Calculated properties

PBEsol predicts that P at the As position (PAs) (4-fold site) in CuYAs2 (P4/nmm) (1 of 16 replaced) has an electronic DOS in a window of about ±0.4 eV centered on the Fermi energy of 0.237 states/eV per atom.
PBEsol predicts that Ga at the Si position (GaSi) in Al2CaSi2 (P-3m1) (8.33% Ga doping) has an electronic DOS in a window of about ±0.4 eV centered on the Fermi energy of 0.192 states/eV per atom.
LDA predicts that PdCo3 (Pmm2) has an electronic DOS in a window of about ±0.4 eV centered on the Fermi energy of 0.939 states/eV per atom, a spin polarisation in the vicinity of the Fermi level of -54.63 % and a largest atomic spin magnetic moment of 1.723 Bohr magnetons.
r2SCAN gives SnNi2Pd4Ge2 (Pm) an electronic DOS in a window of about ±0.4 eV centered on the Fermi energy of 0.288 states/eV per atom.
r2SCAN gives neutral antisite Fe on the Pd sublattice (FePd) in L12 FePd3 (Pm-3m) (cell size N_atoms = 32) an electronic DOS in a window of about ±0.4 eV centered on the Fermi energy of 0.673 states/eV per atom, a spin polarisation in the vicinity of the Fermi level of -45.04 %, a total magnetic moment per cell of 38.33 Bohr magnetons and a largest atomic spin magnetic moment of 3.538 Bohr magnetons.
optB88-vdW predicts that a neutral Ta vacancy (VTa) in Ti3TaN4 (P-3m1) (cell size N_atoms = 32) has an electronic DOS in a window of about ±0.4 eV centered on the Fermi energy of 0.593 states/eV per atom.
optB88-vdW predicts that a neutral Se vacancy (VSe) (site 3 of 4) in MoNbSe4 (P-3m1) (cell size N_atoms = 36) (remark: doubtful) has an electronic DOS in a window of about ±0.4 eV centered on the Fermi energy of 0.387 states/eV per atom.
RPBE predicts that IrRh3O8 (C2/m) has an electronic DOS in a window of about ±0.4 eV centered on the Fermi energy of 0.552 states/eV per atom.